CrTi5ZrN7 (space group I4mm), +3.6% shear strain between [001] and [100] by r2SCAN → net magnetization 0.2 μB/atom
Mn2OS (space group P21/m), -1.6% biaxial strain in the (100) plane by PBEsol → net magnetization 0.0 μB/atom